Computed values

formula	system	theory	mean outward relaxation of the nearest neighbours around the defect [angstrom]	maximum displacement of a host atom from its unrelaxed position [angstrom]
Hf$_{2}$CSn MAX phase	V$_{C}^{0}$, 32-atom host supercell	GGA-PBE	0.059	0.061